compound	symmetry	functional	remark	maximum zone-center phonon frequency (no LO-TO splitting) [cm-1]
LiHgN	F4̄3m	PBEsol	without LO-TO splitting	285